formula & symmetry & system & functional & remark & total (electronic + ionic) dielectric constant & lab value \\
\hline
MoBa3O6 & C2/m & - & r²SCAN & - & 36 & - \\
CsGaSbH & P3m1 & - & GGA-PBEsol & doubtful & 14 & - \\
Cd3MgSe2S2 & Cmm2 & - & DFT-LDA & doubtful & 9 & - \\
Cd3Mg2Se5 & I-4m2 & +1% equibiaxial strain in (001) & GGA-PBEsol & doubtful & 9 & - \\
Al2CuAgO4 & P-6m2 & -2.4% equibiaxial strain in (0001) & LDA+U & - & 10 & - \\
Sr2HgF6 & Immm & - & r2SCAN+D3(BJ)-ATM & - & 8 & - \\
BiVO5 & C2/c & -0.75% equibiaxial strain in (001) & GGA-PBEsol & doubtful & 14 & - \\
MgBeZnSe3 & P3m1 & +2.4% shear strain between [1-100] and [0001] & r²SCAN & - & 8 & - \\
NaAlSe2 & C2 & -2.4% uniaxial strain along [010] & r²SCAN & - & 5 & - \\
CdCN2 & R-3m & - & GGA-PBEsol & - & 12 & - \\
PbMg3SeTe3 & Pmm2 & - & GGA-PBEsol & - & 10 & - \\
tetragonal beta-bismuth(III) oxide & - & - & GGA-PBEsol & - & 36 & Bi2O3 (P21/c): static permittivity 18.2 (298 K, at 2 MHz) \\